[r²SCAN50] ZrAuAgK2S4 (C222): theoretical E_g = 4.88 eV
[optB88-vdW] Hf3S2SeTe3 (P31m): theoretical E_g = 0.00 eV
[HSE06+D3] TeS2 (C2), atomically thin sheet, 4 layers thick: theoretical E_g = 2.33 eV
[TASK] (101)-oriented Fe2BaSe4 surface (I4/m), 4.3 Å thick (remark: not the ground state; doubtful): theoretical E_g = 0.00 eV